r2SCAN+rVV10 predicts that a free-standing (001) film of 6 cation layers cut from polar orthorhombic (Pca21) Hf0.5Zr0.5O2 (polar axis c, Hf and Zr in alternate planes, with 1 × (O replaced by N on the positive face and O replaced by F on the negative face) per 26 Å² cell) (remark: the same calculation in HSE06 missed its lab check; the k-mesh can miss a band edge) has an IP (bulk VBM, P⁺ surface) of 8.10 eV and a bulk-referenced ionization potential of the negatively polarized surface of 7.64 eV.
r2SCAN+rVV10 predicts that a freestanding ZrO<sub>2</sub> membrane with (111) faces and 5 cation layers, derived from the polar oIII polymorph (Pca2_1) (polar axis c, at +1.5% biaxial strain, with 1 × (OH⁻ added on the positive face and H⁺ added on the negative face) per 47 Å² cell) (remark: the same calculation in HSE06 missed its lab check; sensitive to the arrangement of H; the k-mesh can miss a band edge) has an IP (bulk VBM, P⁺ surface) of 6.87 eV and a bulk-referenced ionization potential of the negatively polarized surface of 6.34 eV.
HSE06 on r2SCAN+rVV10 geometries predicts that a free-standing (010) film of 6 cation layers cut from monoclinic (P21/c) HfO2 (with 2 × (O added as a peroxide) on each face per 26 Å² cell) (remark: not checked against measurements; the k-mesh can miss a band edge) has a two-surface average ionization energy (IE) of 8.68 eV, an E<sub>vac</sub> − E<sub>CBM</sub> averaged over both faces of 3.43 eV and a calculated E<sub>g</sub> (counting any surface states) of 5.25 eV.
r2SCAN+rVV10 gives a free-standing (100) film of 8 cation layers cut from body-centred tetragonal (P42/mnm) ZnO (indexed on a 5.5 × 5.5 × 3.3 Å cell, bare) (remark: the same calculation in HSE06 missed its lab check; the k-mesh can miss a band edge) a depth of the bulk valence band maximum below the average of the two surface vacuum levels of 6.08 eV.